NiMg₃O₄ [P4/mmm], temperature: 300, grain: 20 by Boltzmann equation in PET-OMat, on a structure that the potential relaxed and DFT didn't → mean LTC at 300 K (phonon Boltzmann equation, machine-learned force field) 24.88 W/m·K, κ_L along the highest-κ_L direction (BTE, MLIP, 300 K) 26.00 W/m·K, smallest principal value of the MLIP-based BTE lattice thermal conductivity tensor at 300 K 22.64 W/m·K, anisotropy factor κ_lat(max)/κ_lat(min) at T = 300 K from the BTE with MLIP force constants 1.15, mean lattice contribution to the thermal conductivity at 300 K with all elements monoisotopic (Boltzmann equation, machine-learnt potential) 26.10 W/m·K, average phonon linewidth-to-frequency ratio at 300 K from the Boltzmann transport equation with a machine-learned interatomic potential 1.17 %
Ni7O10 [P2/m], temperature: 300 by Boltzmann equation in PET-OMat, on a structure that the potential relaxed and DFT didn't → mean LTC at 300 K (phonon Boltzmann equation, machine-learned force field) 13.52 W/m·K, κ_L along the highest-κ_L direction (BTE, MLIP, 300 K) 25.56 W/m·K, smallest principal value of the MLIP-based BTE lattice thermal conductivity tensor at 300 K 6.18 W/m·K, anisotropy factor κ_lat(max)/κ_lat(min) at T = 300 K from the BTE with MLIP force constants 4.14, mean lattice contribution to the thermal conductivity at 300 K with all elements monoisotopic (Boltzmann equation, machine-learnt potential) 14.07 W/m·K, average phonon linewidth-to-frequency ratio at 300 K from the Boltzmann transport equation with a machine-learned interatomic potential 1.20 %
BeOsMo3O8 [P63mc], temperature: 300 by Boltzmann equation in PET-MAD, on a structure that the potential relaxed and DFT didn't → mean LTC at 300 K (phonon Boltzmann equation, machine-learned force field) 10.91 W/m·K, κ_L along the highest-κ_L direction (BTE, MLIP, 300 K) 11.80 W/m·K, smallest principal value of the MLIP-based BTE lattice thermal conductivity tensor at 300 K 9.15 W/m·K, anisotropy factor κ_lat(max)/κ_lat(min) at T = 300 K from the BTE with MLIP force constants 1.29, mean lattice contribution to the thermal conductivity at 300 K with all elements monoisotopic (Boltzmann equation, machine-learnt potential) 11.25 W/m·K, average phonon linewidth-to-frequency ratio at 300 K from the Boltzmann transport equation with a machine-learned interatomic potential 0.72 %
VCuO₂ [R3̄m], temperature: 300 by Boltzmann equation in PET-OMat, on a structure that the potential relaxed and DFT didn't → mean LTC at 300 K (phonon Boltzmann equation, machine-learned force field) 16.53 W/m·K, κ_L along the highest-κ_L direction (BTE, MLIP, 300 K) 23.47 W/m·K, smallest principal value of the MLIP-based BTE lattice thermal conductivity tensor at 300 K 13.06 W/m·K, anisotropy factor κ_lat(max)/κ_lat(min) at T = 300 K from the BTE with MLIP force constants 1.80, mean lattice contribution to the thermal conductivity at 300 K with all elements monoisotopic (Boltzmann equation, machine-learnt potential) 16.64 W/m·K, average phonon linewidth-to-frequency ratio at 300 K from the Boltzmann transport equation with a machine-learned interatomic potential 5.22 %
Ge₃Te₂Se [Cmc2₁], temperature: 300 by Boltzmann equation in PET-MAD, on a structure that the potential relaxed and DFT didn't → mean LTC at 300 K (phonon Boltzmann equation, machine-learned force field) 2.43 W/m·K, κ_L along the highest-κ_L direction (BTE, MLIP, 300 K) 4.60 W/m·K, smallest principal value of the MLIP-based BTE lattice thermal conductivity tensor at 300 K 0.58 W/m·K, anisotropy factor κ_lat(max)/κ_lat(min) at T = 300 K from the BTE with MLIP force constants 7.91, mean lattice contribution to the thermal conductivity at 300 K with all elements monoisotopic (Boltzmann equation, machine-learnt potential) 2.49 W/m·K, average phonon linewidth-to-frequency ratio at 300 K from the Boltzmann transport equation with a machine-learned interatomic potential 1.34 %
NbBO₄ [I4₁/amd], temperature: 300 by Boltzmann equation in PET-MAD, on a structure that the potential relaxed and DFT didn't → mean LTC at 300 K (phonon Boltzmann equation, machine-learned force field) 35.06 W/m·K, κ_L along the highest-κ_L direction (BTE, MLIP, 300 K) 44.13 W/m·K, smallest principal value of the MLIP-based BTE lattice thermal conductivity tensor at 300 K 30.53 W/m·K, anisotropy factor κ_lat(max)/κ_lat(min) at T = 300 K from the BTE with MLIP force constants 1.45, mean lattice contribution to the thermal conductivity at 300 K with all elements monoisotopic (Boltzmann equation, machine-learnt potential) 35.23 W/m·K, average phonon linewidth-to-frequency ratio at 300 K from the Boltzmann transport equation with a machine-learned interatomic potential 0.70 %
NaCuO2 [Cmcm], temperature: 300 by Boltzmann equation in PET-MAD, on a structure that the potential relaxed and DFT didn't → mean LTC at 300 K (phonon Boltzmann equation, machine-learned force field) 9.02 W/m·K, κ_L along the highest-κ_L direction (BTE, MLIP, 300 K) 18.37 W/m·K, smallest principal value of the MLIP-based BTE lattice thermal conductivity tensor at 300 K 4.09 W/m·K, anisotropy factor κ_lat(max)/κ_lat(min) at T = 300 K from the BTE with MLIP force constants 4.49, mean lattice contribution to the thermal conductivity at 300 K with all elements monoisotopic (Boltzmann equation, machine-learnt potential) 9.10 W/m·K, average phonon linewidth-to-frequency ratio at 300 K from the Boltzmann transport equation with a machine-learned interatomic potential 2.38 %
NaCdSb [Pnma], temperature: 300 by Boltzmann equation in PET-MAD, on a structure that the potential relaxed and DFT didn't → mean LTC at 300 K (phonon Boltzmann equation, machine-learned force field) 0.98 W/m·K, κ_L along the highest-κ_L direction (BTE, MLIP, 300 K) 1.23 W/m·K, smallest principal value of the MLIP-based BTE lattice thermal conductivity tensor at 300 K 0.70 W/m·K, anisotropy factor κ_lat(max)/κ_lat(min) at T = 300 K from the BTE with MLIP force constants 1.74, mean lattice contribution to the thermal conductivity at 300 K with all elements monoisotopic (Boltzmann equation, machine-learnt potential) 0.98 W/m·K, average phonon linewidth-to-frequency ratio at 300 K from the Boltzmann transport equation with a machine-learned interatomic potential 4.80 %
MgGeTeO₆ [P312], temperature: 300 by Boltzmann equation in PET-MAD, on a structure that the potential relaxed and DFT didn't → mean LTC at 300 K (phonon Boltzmann equation, machine-learned force field) 12.29 W/m·K, κ_L along the highest-κ_L direction (BTE, MLIP, 300 K) 15.02 W/m·K, smallest principal value of the MLIP-based BTE lattice thermal conductivity tensor at 300 K 6.82 W/m·K, anisotropy factor κ_lat(max)/κ_lat(min) at T = 300 K from the BTE with MLIP force constants 2.20, mean lattice contribution to the thermal conductivity at 300 K with all elements monoisotopic (Boltzmann equation, machine-learnt potential) 12.62 W/m·K, average phonon linewidth-to-frequency ratio at 300 K from the Boltzmann transport equation with a machine-learned interatomic potential 1.23 %
zinc metatitanate [R3̄], temperature: 300 by Boltzmann equation in PET-MAD, on a structure that the potential relaxed and DFT didn't → mean LTC at 300 K (phonon Boltzmann equation, machine-learned force field) 5.80 W/m·K, κ_L along the highest-κ_L direction (BTE, MLIP, 300 K) 5.99 W/m·K, smallest principal value of the MLIP-based BTE lattice thermal conductivity tensor at 300 K 5.42 W/m·K, anisotropy factor κ_lat(max)/κ_lat(min) at T = 300 K from the BTE with MLIP force constants 1.10, mean lattice contribution to the thermal conductivity at 300 K with all elements monoisotopic (Boltzmann equation, machine-learnt potential) 5.86 W/m·K, average phonon linewidth-to-frequency ratio at 300 K from the Boltzmann transport equation with a machine-learned interatomic potential 3.35 %
CuYO₃ [Pnma], temperature: 300 by Boltzmann equation in PET-MAD, on a structure that the potential relaxed and DFT didn't → mean LTC at 300 K (phonon Boltzmann equation, machine-learned force field) 8.74 W/m·K, κ_L along the highest-κ_L direction (BTE, MLIP, 300 K) 12.81 W/m·K, smallest principal value of the MLIP-based BTE lattice thermal conductivity tensor at 300 K 5.81 W/m·K, anisotropy factor κ_lat(max)/κ_lat(min) at T = 300 K from the BTE with MLIP force constants 2.20, mean lattice contribution to the thermal conductivity at 300 K with all elements monoisotopic (Boltzmann equation, machine-learnt potential) 8.80 W/m·K, average phonon linewidth-to-frequency ratio at 300 K from the Boltzmann transport equation with a machine-learned interatomic potential 1.18 %
copper zinc silicon sulfide [I4̄2m], temperature: 300 by Boltzmann equation in PET-MAD, on a structure that the potential relaxed and DFT didn't → mean LTC at 300 K (phonon Boltzmann equation, machine-learned force field) 4.95 W/m·K, κ_L along the highest-κ_L direction (BTE, MLIP, 300 K) 5.05 W/m·K, smallest principal value of the MLIP-based BTE lattice thermal conductivity tensor at 300 K 4.76 W/m·K, anisotropy factor κ_lat(max)/κ_lat(min) at T = 300 K from the BTE with MLIP force constants 1.06, mean lattice contribution to the thermal conductivity at 300 K with all elements monoisotopic (Boltzmann equation, machine-learnt potential) 5.00 W/m·K, average phonon linewidth-to-frequency ratio at 300 K from the Boltzmann transport equation with a machine-learned interatomic potential 3.16 %